First-principles data

- C2CuN3 in Cmcm, +2.4% shear strain between [001] and [100]: DD-RSH-CAM computed bandgap energy 4.6 eV
- Ga2MgO6Sn in P-3m1: SCAN0 computed bandgap energy 3.1 eV
- Al2Ga4PSb5 in R3: mTASK computed bandgap energy 0.8 eV
- Cs2HI in P4/mbm, +0.5% biaxial strain in the (001) plane: AM05 computed bandgap energy 2.9 eV